{"compound": "Sr2Bi2S5", "space_group": "P-3m1", "method": "r²SCAN+rVV10", "K0 [GPa]": 40}